Calculated properties

We ran r²SCAN on KCaZrBiO6 (space group F-43m) (on the lattice of KCaZrNbO6) (remark: doubtful) and found that its direction-averaged hole mass mh (harmonic mean) is 1.343 m_0.